Simulation summary

r²SCAN gives LaTeO3F [P-1] (+0.5% uniaxial strain along [100]) a minimum optical phonon frequency ω_min at the Γ point (imaginary modes negative) of 37.52 1/cm, a ⟨ε_∞⟩ of 3.059 and a zero-frequency electronic refractive index (directional average) of 1.749.
r²SCAN gives AsO4Sb [I4_1/a, no. 88] a minimum optical phonon frequency ω_min at the Γ point (imaginary modes negative) of -96.74 1/cm.
MACE-MPA-0 (machine-learned potential) gives OSeZn2 [P3m1, no. 156] (1 GPa) a minimum optical phonon frequency ω_min at the Γ point (imaginary modes negative) of 51.13 1/cm.
LDA predicts that Ca2SnTe3 [Immm, no. 71] has a minimum optical phonon frequency ω_min at the Γ point (imaginary modes negative) of 51.87 1/cm.
GGA-PBEsol predicts that Bi2Cd2Sr [P-3m1, no. 164] has a minimum optical phonon frequency ω_min at the Γ point (imaginary modes negative) of 32.61 1/cm.
PET-MAD-S 1.6+D3(BJ) (machine-learned potential) gives As6BiGa7 [I-4m2, no. 119] a minimum optical phonon frequency ω_min at the Γ point (imaginary modes negative) of 40.18 1/cm, a mean phonon thermal conductivity κ_ph at a temperature of 300 K of 13.68 W/m·K, a lattice thermal conductivity perpendicular to the c axis at 300 K of 17.13 W/m·K and a Tr(κ_L)/3 at 300 K with zero isotopic mass variance of 13.88 W/m·K.
GGA-PBEsol gives BiHf2NaO6 [R3, no. 146] (uniaxial ε_[11-20] = +3%, ε_⊥ = 0) a minimum optical phonon frequency ω_min at the Γ point (imaginary modes negative) of 87.93 1/cm, a ⟨ε_∞⟩ of 5.033 and a zero-frequency electronic refractive index (directional average) of 2.244.
GGA-PBEsol predicts that Ga4SnSb2Se [I-42m] has a minimum optical phonon frequency ω_min at the Γ point (imaginary modes negative) of 49.94 1/cm, a mean phonon thermal conductivity κ_ph at a temperature of 300 K of 9.596 W/m·K, a lattice thermal conductivity perpendicular to the c axis at 300 K of 10.08 W/m·K, a κ_ph ∥ c at 300 K of 8.632 W/m·K and a Tr(κ_L)/3 at 300 K with zero isotopic mass variance of 9.745 W/m·K.